Simulation summary

A Zn atom (bonded to 4 O at 1.92 to 2.01 Å) in InGaZnO$_{4}$ in a low-density amorphous state at 4.75 g/cm³ (defect-free, quenched sample 6) was studied in LAK on r2SCAN geometries (remark: such values missed their lab check; a learned potential made the glass), where its QCC C_Q for Zn-67 equals 24.8 MHz.